gas-phase reaction NiI2 → NiI + I by PBE0-D3(BJ) (remark: spin-orbit coupling is treated only roughly) -> bond dissociation enthalpy, ΔH_298 240.3 kJ/mol, ΔS(298 K, 1 bar) for the reaction 123 J/(mol K)
O vacancy in amorphous HfO2 stack with W(110) electrodes, 1.3 Å from the outermost electrode layer at interface 2, site with 1 Hf + 3 W nearest neighbours, areal density 8.8×10¹³ cm⁻² by DFT (PBEsol) (remark: one site in one model) -> electrons donated by the defect to the electrode (Bader) 0.98
amorphous Ga2O3, O atom (neighbours Ga at 1.86 Å (which has 4 O), Ga at 1.89 Å (4 O), Ga at 1.93 Å (4 O); 1.45 Å from the defect) at an O vacancy (charge +1; the missing O was bonded to 3 Ga; nearest metals Ga at 1.7 Å, Ga at 1.8 Å, Ga at 2.1 Å, Ga at 3.1 Å and Ga at 3.1 Å) by r2SCAN meta-GGA (remark: a learned potential made the glass; this form is never the stable one in HSE06) -> s-orbital spin population in the atom's PAW sphere 0.016 electrons, p-projected spin density integrated over the atomic PAW sphere 0.063 electrons
carbon-depositing step CCHCCHCHCC* → CHCCHCHCC* + C* on the (10-11) face of ruthenium by r²SCAN+rVV10//rev-vdW-DF2 (remark: the same calculation in rev-vdW-DF2 missed its lab check) -> activation energy from the adsorbed reactant 0.95 eV
cluster of 3 Ru atoms on a WSe2 monolayer, most stable structure located, not reacted with the substrate by rev-vdW-DF2 (remark: the same calculation in r2SCAN+rVV10 missed its lab check) -> island binding energy per atom with respect to well-separated adatoms (> 0 if bound) 1.06 eV, energy per atom relative to the bulk metal 3.58 eV, E_bind per atom, free-atom reference (positive = stable) 3.58 eV
the reaction MoH2Cp2* + H* → MoH2(Cp)* + CpH* on Mo/N-terminated β-Mo2N(001) by rev-vdW-DF2 (remark: this method puts whole depositions too far uphill) -> surface reaction energy ΔE, each adsorbate in its own cell -0.47 eV
aqueous equilibrium [AuI2]⁻ + I⁻ ⇌ [AuI3]²⁻ by PBE0-D3(BJ)/SMD//B3LYP-D4 with no outer waters (remark: the same calculation in ωB97M-V/SMD missed its lab check; the method's mean absolute error on like measurements is 8.8 log units) -> decadic logarithm of the complexation constant at 25 °C -5.3
AlClF/NiAl(110) with mixed Al/Ni termination by r²SCAN+rVV10//rev-vdW-DF2 (remark: the same calculation in rev-vdW-DF2 missed its lab check) -> formation energy referenced to solid Al and gas-phase HCl, HF and H2 -3.99 eV
amorphous In-Ga-Zn-O (In:Ga:Zn = 1:4:1), O atom (bonded to 2 In and 2 Ga; to 1 In and 2 Ga without the defect; 2.44 Å from the defect) at interstitial H (charge -1; as H on metal; nearest metals Ga at 1.6 Å, Ga at 2.2 Å, Ga at 3.2 Å, Ga at 3.3 Å and In at 3.4 Å) by HSE06 on r²SCAN geometries (remark: such values missed their lab check; a learned potential made the glass; usually not the lowest form at this charge; includes a lasting rearrangement of the glass) -> ¹⁷O C_Q 3.25 MHz
splitting of surface-bound PF into adsorbed fluorine and phosphorus atoms on Si-terminated Mo3Si(110) by r²SCAN+rVV10//rev-vdW-DF2 (remark: not checked against measurements) -> surface reaction energy ΔE, each adsorbate in its own cell -1.39 eV
a-HfO2 with an OH site density of 6.7 sites/nm², reaction O-H* + SiMe3(OMe) → O-SiMe3* + MeOH (SiMe3(OMe) = methoxytrimethylsilane), in-plane cell area 1.19 nm² by optB88-vdW//r²SCAN+rVV10 (remark: r2SCAN+rVV10 missed its lab check on barriers; one patch of a glass that a learned potential made) -> transition-state energy relative to the adsorbed state 1.12 eV, energy of the transition state with respect to the separated reactants -0.20 eV
elementary step CH3C(CH2)(CH3)N* + * → CH3C(CH3)N* + CH2* on Mo(111) by r²SCAN+rVV10//rev-vdW-DF2 (remark: not checked against measurements) -> surface reaction energy ΔE, each adsorbate in its own cell -0.06 eV